DFT results

## isolated neutral La–Pt diatomic system, lowest electronic state found, relative to the separated-atom limit
scalar-relativistic ωB97M-V results
remark: not checked against measurements
V(r = 0.4 Å): 9163.7 eV
V(r = 0.45 Å): 6400.7 eV
V(r = 0.5 Å): 4620.4 eV
V(r = 0.6 Å): 2551.1 eV
V(r = 0.7 Å): 1461.0 eV
V(r = 0.8 Å): 875.9 eV

## isolated neutral Li–Cr diatomic system, lowest electronic state found, relative to the separated-atom limit
scalar-relativistic r2SCAN results
remark: not checked against measurements
V(r = 1.3 Å): 5.940 eV
V(r = 1.4 Å): 4.198 eV
V(r = 1.5 Å): 2.957 eV
V(r = 1.6 Å): 2.030 eV
V(r = 1.8 Å): 0.767 eV
V(r = 2 Å): 0.015 eV

## isolated neutral Tc–Ru diatomic system, lowest electronic state found, relative to the separated-atom limit
scalar-relativistic r2SCAN results
remark: not checked against measurements; r2SCAN's free Tc atom has a configuration that isn't the lowest in CCSD(T)
V(r = 1 Å): 181.2 eV
V(r = 1.1 Å): 106.8 eV
V(r = 1.2 Å): 62.19 eV
V(r = 1.3 Å): 35.07 eV
V(r = 1.4 Å): 18.57 eV
V(r = 1.5 Å): 8.619 eV

## isolated neutral Br–Rb diatomic system, lowest electronic state found, relative to the separated-atom limit
scalar-relativistic Hartree-Fock results
remark: not checked against measurements
V(r = 0.3 Å): 8294.5 eV
V(r = 0.35 Å): 5624.8 eV
V(r = 0.4 Å): 3897.9 eV
V(r = 0.45 Å): 2794.9 eV
V(r = 0.5 Å): 2079.8 eV
V(r = 0.6 Å): 1144.3 eV